DFT results

G0W0 with the Bethe-Salpeter equation (from r2SCAN) predicts that Li2GaAl3O4N2 [Pmc21] has a theoretical G0W0+BSE optical gap of 5.28 eV, a lowest G₀W₀-BSE excitation energy at Q = 0 of 5.28 eV and a theoretical excitonic binding energy entering the optical bandgap of 0.38 eV.